{"formula": "Ni on amorphous HfO2", "xc": "r²SCAN", "remark": "a learned potential made the glass; this method failed a lab check: effective work function on HfO₂", "effective work function [eV]": 4.21}
{"formula": "SrCu₂O₂(100)/aluminum arsenide (110) heterointerface", "xc": "r2SCAN+rVV10 with HSE06 band edges", "valence band offset of the film with respect to the substrate [eV]": -0.863, "conduction band offset of the film with respect to the substrate [eV]": 0.251}
{"formula": "indium monoselenide (0001) (P6₃/mmc) with a silica(001) (P4₁2₁2) overlayer, fit 2", "xc": "r2SCAN+rVV10", "ideal work of separation [J/m2]": 0.486, "minimum interfacial distance [Å]": 2.13, "interface dipole [eV]": 2.39}
{"formula": "amorphous SiO2/HfO2 with an oxide layer of 50% Al and 50% Te", "xc": "r²SCAN", "remark": "a learned potential made the glass", "Vth shift [V]": -0.415, "added thickness [Å]": 2.82, "excess energy per cation over the crystalline oxide [eV]": 0.021}
{"formula": "I4/mmm SnF4(001) on P63/mmc WSe2(0001), fit 2", "xc": "r2SCAN+rVV10", "ideal work of separation [J/m2]": 0.240, "minimum interfacial distance [Å]": 3.01, "interface dipole [eV]": 1.98}
{"formula": "Y₃P", "sg": "P6₃/mmc", "xc": "GGA-PBEsol", "volumetric mass density [g/cm3]": 4.39, "decomposition energy (negative if stable) [meV per atom]": 107, "density of states at the Fermi energy [per eV per atom]": 1.02}
{"formula": "copper(111) with a chromium dioxide (110) overlayer, fit 3", "xc": "r2SCAN+rVV10", "ideal work of separation [J/m2]": 2.28, "minimum interfacial distance [Å]": 1.91, "V_CPD [eV]": 1.09}
{"formula": "iridium(001) deposited on niobium pentoxide (110)", "xc": "r2SCAN+rVV10", "interlayer distance at the interface [Å]": 2.03}
{"formula": "potassium antimonide (0001) with a LaPb₃(111) overlayer", "xc": "r2SCAN+rVV10 with HSE06 band edges", "remark": "this method failed a lab check: a barrier's change between two metals on one substrate", "electron injection barrier [eV]": -0.0173, "hole injection barrier [eV]": 0.886}
{"formula": "Fm-3m NaF(100) on R3m InGaZnO4(11-20)", "xc": "r2SCAN+rVV10 with HSE06 band edges", "valence band offset of the film with respect to the substrate [eV]": -3.04, "conduction band offset of the film with respect to the substrate [eV]": 2.81}
{"formula": "monolayer Sb2Te3 on TiSe2", "xc": "r2SCAN+rVV10", "work per unit area to rigidly separate the interface [J/m2]": 0.273, "equilibrium interlayer distance deq [Å]": 3.40, "contact work function [eV]": 5.52, "change in vacuum level upon adsorption of the 2D material [eV]": -0.547}
{"formula": "copper(001) deposited on polar orthorhombic hafnia-structured zirconia(100)", "measured": "Cu on ZrO2: work of adhesion = 0.65 J/m² (liquid metal)", "xc": "r2SCAN+rVV10", "remark": "this method failed a lab check: a work of adhesion's change between two substrates", "ideal work of separation [J/m2]": 1.05, "metal–substrate work of adhesion Wa (not exceeding 2σ_metal) [J/m2]": 1.05, "Young's contact angle [°]": 119}
{"formula": "P63/mmc MoTe2(0001) on R-3c Al2O3(0001)", "xc": "r2SCAN+rVV10", "ideal work of separation [J/m2]": 0.462, "minimum interfacial distance [Å]": 2.98, "interface dipole [eV]": -0.383}
{"formula": "P63mc InN(11-20) on I-4 InPS4(100)", "xc": "r2SCAN+rVV10 with HSE06 band edges", "valence band offset of the film with respect to the substrate [eV]": 0.536, "conduction band offset of the film with respect to the substrate [eV]": -2.25}
{"formula": "tin selenide (100) (Pnma) with a hexagonal cadmium sulfide (101̄0) overlayer", "xc": "r2SCAN+rVV10", "ideal work of separation [J/m2]": 0.423, "minimum interfacial distance [Å]": 2.76, "interface dipole [eV]": 0.712}
{"formula": "bilayer with platinum disulfide on top of SiH", "xc": "HSE06 with r2SCAN's spin-orbit shift", "computed energy gap of the bottom layer [eV]": 2.91, "computed energy gap of the top layer [eV]": 2.62}
{"formula": "Pt₃Ir–zirconia interface", "xc": "r²SCAN", "remark": "a learned potential made the glass", "metal work function after separation from the dielectric [eV]": 5.33, "unrelaxed Wad [J/m2]": 1.57}
{"formula": "Sr₇Sn₃O₂", "sg": "Cmmm", "xc": "r2SCAN+rVV10", "interfacial adhesion work W_adh with Al(111) at the r²SCAN+rVV10 level [J/m2]": 1.44}
{"formula": "strontium titanate (100) with a Cu₂CdSnTe₄(001) overlayer", "xc": "r2SCAN+rVV10", "ideal work of separation [J/m2]": 0.619, "minimum interfacial distance [Å]": 1.92, "interface dipole [eV]": 1.99}
{"formula": "Fm-3m KH(100) on P-43m Cu3NbS4(100)", "xc": "r2SCAN+rVV10 with HSE06 band edges", "valence band offset of the film with respect to the substrate [eV]": 0.432, "conduction band offset of the film with respect to the substrate [eV]": 2.36}
{"formula": "Ru3Pt on amorphous Al2O3", "xc": "r²SCAN", "remark": "a learned potential made the glass; this method failed a lab check: effective work function on HfO₂", "effective work function [eV]": 4.88}
{"formula": "PtSTe on MoSTe", "xc": "r2SCAN+rVV10 with HSE06 band edges", "remark": "this method failed a lab check: barrier for holes", "valence band offset of the bottom layer with respect to the top layer [eV]": 0.118}
{"formula": "molybdenum trioxide (100) with a gallium phosphide (110) overlayer", "xc": "r2SCAN+rVV10", "ideal work of separation [J/m2]": 0.539, "minimum interfacial distance [Å]": 1.63, "interface dipole [eV]": -1.52}
{"formula": "hexagonal molybdenum disulfide (0001)/rhombohedral alumina(0001) heterointerface, fit 2", "xc": "r2SCAN+rVV10 with HSE06 band edges", "valence band offset of the film with respect to the substrate [eV]": 1.49, "conduction band offset of the film with respect to the substrate [eV]": -5.25}
{"formula": "PtSeS on Mo0.25W0.75Te2", "xc": "HSE06 with r2SCAN's spin-orbit shift", "computed energy gap of the bottom layer [eV]": 1.22, "computed energy gap of the top layer [eV]": 2.11}
{"formula": "Fm-3m BaF2(111) on C2221 Y3TaO7(110)", "xc": "r2SCAN+rVV10 with HSE06 band edges", "valence band offset of the film with respect to the substrate [eV]": -2.72, "conduction band offset of the film with respect to the substrate [eV]": 1.05}
{"formula": "Mg₂Pd₈P", "sg": "P4/mmm", "xc": "r²SCAN", "r²SCAN adhesion energy per unit area on copper (001) [J/m2]": 3.10, "wetting ratio with the copper (001) surface calculated using the r²SCAN meta-GGA": 0.89}
{"formula": "aluminum antimonide (111)B with a Ti₂AlN(0001) overlayer, fit 2", "xc": "r2SCAN+rVV10", "remark": "this method failed a lab check: work of separation", "ideal work of separation [J/m2]": 3.50}
{"formula": "P63/mmc Mg(0001) on R32 Ni3S2(10-11)", "xc": "r2SCAN+rVV10", "ideal work of separation [J/m2]": 1.55, "minimum interfacial distance [Å]": 2.43, "V_CPD [eV]": -0.857}
{"formula": "hexagonal cadmium sulfide (101̄0) with a lanthanum bismuthide (100) overlayer", "xc": "r2SCAN+rVV10", "minimum interfacial distance [Å]": 2.88, "interface dipole [eV]": -0.870}
{"formula": "La₂TiO₅(100) with a silver chloride (100) overlayer", "xc": "r2SCAN+rVV10", "ideal work of separation [J/m2]": 1.04, "minimum interfacial distance [Å]": 2.21, "interface dipole [eV]": 0.179}
{"formula": "chromium aluminum carbide (0001) with a rhenium(0001) overlayer", "xc": "r2SCAN+rVV10", "ideal work of separation [J/m2]": 6.57, "minimum interfacial distance [Å]": 2.67, "V_CPD [eV]": 0.186}